Simulation summary

According to r2SCAN meta-GGA, a substitutional zirconium impurity at the gallium site neighboring a substitutional iron impurity at the gallium site in beta-Ga₂O₃ (space group C2/m) (lowest-energy structure taken separately for each charge) (remark: the supercell may bias an open shell's anisotropy; not checked against measurements) has a lowest principal value of the force dipole tensor at defect charge q = 0 (positive when it dilates the crystal) of 13.1 eV, an intermediate eigenvalue of the elastic dipole tensor in charge state 0 (positive for lattice expansion) of 13.4 eV and a largest principal value of the elastic dipole tensor in charge state 0 (positive for lattice expansion) of 16.2 eV.
According to HSE06 hybrid DFT, C on Si's site next to vanadium (V, which isn't a vacancy) on Si's site in 4H-SiC (space group P63mc) (in its lowest form at each charge) (remark: not checked against measurements) has a lowest principal value of the force dipole tensor at defect charge q = 0 (positive when it dilates the crystal) of -13.3 eV, an intermediate eigenvalue of the elastic dipole tensor in charge state 0 (positive for lattice expansion) of -10.3 eV and a largest principal value of the elastic dipole tensor in charge state 0 (positive for lattice expansion) of -5.5 eV.
At the HSE06 hybrid DFT level, interstitial hydrogen neighboring antisite silicon on the hafnium sublattice in zircon-type HfSiO₄ (lowest-energy structure taken separately for each charge) (remark: not checked against measurements) shows a lowest principal value of the defect elastic dipole, q = +1, Fermi energy at the valence-band maximum (expansion positive) of -19.4 eV, an elastic dipole tensor, middle principal component, q = +1, EF at VBM, positive if the defect expands the lattice of -8.4 eV and a P1 in the +1 charge state for EF = Ev (elastic dipole principal values ordered P1 ≥ P2 ≥ P3, positive for dilatation of the crystal) of 11.6 eV.
At the DD-r2SCAN level, Al on Zr's site next to W on Hf's site in HfZrO4 (space group Pc) (an ordered alloy, in its lowest form at each charge) (remark: the supercell may bias an open shell's anisotropy; not checked against measurements) shows a lowest principal value of the defect elastic dipole, q = -1, Fermi energy at the valence-band maximum (expansion positive) of -12.7 eV, an elastic dipole tensor, middle principal component, q = -1, EF at VBM, positive if the defect expands the lattice of -9.9 eV and a P1 in the -1 charge state for EF = Ev (elastic dipole principal values ordered P1 ≥ P2 ≥ P3, positive for dilatation of the crystal) of 1.4 eV.
At the r2SCAN meta-GGA level, a substitutional niobium impurity at the hafnium site neighboring a substitutional lanthanum impurity at the hafnium site in monoclinic HfO₂ (lowest-energy structure taken separately for each charge) (remark: the supercell may bias an open shell's anisotropy; not checked against measurements) shows a lowest principal value of the defect elastic dipole, q = +1, Fermi energy at the valence-band maximum (expansion positive) of 6.8 eV, an elastic dipole tensor, middle principal component, q = +1, EF at VBM, positive if the defect expands the lattice of 15.5 eV and a P1 in the +1 charge state for EF = Ev (elastic dipole principal values ordered P1 ≥ P2 ≥ P3, positive for dilatation of the crystal) of 22.9 eV.
According to DD-r2SCAN, a substitutional hafnium impurity at the silicon site neighboring a substitutional boron impurity at the silicon site in α-quartz SiO₂ (space group P3₂21) (lowest-energy structure taken separately for each charge) (remark: the supercell may bias an open shell's anisotropy; not checked against measurements) has a lowest principal value of the force dipole tensor at defect charge q = 0 (positive when it dilates the crystal) of -8.3 eV, an intermediate eigenvalue of the elastic dipole tensor in charge state 0 (positive for lattice expansion) of 2.1 eV and a largest principal value of the elastic dipole tensor in charge state 0 (positive for lattice expansion) of 8.3 eV.
At the HSE06 hybrid DFT level, Mg on Ga's site next to Zn on Ga's site in wurtzite GaN (space group P63mc) (in its lowest form at each charge) (remark: not checked against measurements) shows a lowest principal value of the force dipole tensor at defect charge q = 0 (positive when it dilates the crystal) of 4.5 eV, an intermediate eigenvalue of the elastic dipole tensor in charge state 0 (positive for lattice expansion) of 4.7 eV and a largest principal value of the elastic dipole tensor in charge state 0 (positive for lattice expansion) of 9.6 eV.
According to DD-r2SCAN, a substitutional gold impurity at the gallium site in GaP (lowest-energy structure taken separately for each charge) (remark: the spin is unsure; not checked against measurements) has a lowest principal value of the force dipole tensor at defect charge q = 0 (positive when it dilates the crystal) of -1.3 eV, an intermediate eigenvalue of the elastic dipole tensor in charge state 0 (positive for lattice expansion) of -0.6 eV and a largest principal value of the elastic dipole tensor in charge state 0 (positive for lattice expansion) of 6.5 eV.
At the HSE06 hybrid DFT level, interstitial phosphorus in C-type Y₂O₃ (in the energetically most favorable arrangement on its migration route) (remark: a rival form or path lies close; not checked against measurements) shows a lowest principal value of the defect elastic dipole, q = -1, Fermi energy at the valence-band maximum (expansion positive) of 3.8 eV, an elastic dipole tensor, middle principal component, q = -1, EF at VBM, positive if the defect expands the lattice of 13.9 eV and a P1 in the -1 charge state for EF = Ev (elastic dipole principal values ordered P1 ≥ P2 ≥ P3, positive for dilatation of the crystal) of 29.8 eV.
At the r2SCAN meta-GGA level, In on Ge's site next to a vacancy of Ge in diamond-cubic Ge (space group Fd-3m) (in its lowest form at each charge) shows a lowest principal value of the force dipole tensor at defect charge q = 0 (positive when it dilates the crystal) of -15.2 eV, an intermediate eigenvalue of the elastic dipole tensor in charge state 0 (positive for lattice expansion) of -5.8 eV and a largest principal value of the elastic dipole tensor in charge state 0 (positive for lattice expansion) of -0.6 eV.
According to r2SCAN meta-GGA, a substitutional sulfur impurity at the nitrogen site neighboring a substitutional beryllium impurity at the aluminum site in AlN (lowest-energy structure taken separately for each charge) (remark: not checked against measurements) has a lowest principal value of the force dipole tensor at defect charge q = 0 (positive when it dilates the crystal) of 7.9 eV, an intermediate eigenvalue of the elastic dipole tensor in charge state 0 (positive for lattice expansion) of 8.1 eV and a largest principal value of the elastic dipole tensor in charge state 0 (positive for lattice expansion) of 11.1 eV.
At the r2SCAN meta-GGA level, interstitial He in rutile GeO2 (space group P42/mnm) (in the lowest form on its migration path) (remark: not checked against measurements) shows a lowest principal value of the force dipole tensor at defect charge q = 0 (positive when it dilates the crystal) of 2.1 eV, an intermediate eigenvalue of the elastic dipole tensor in charge state 0 (positive for lattice expansion) of 2.3 eV and a largest principal value of the elastic dipole tensor in charge state 0 (positive for lattice expansion) of 10.9 eV.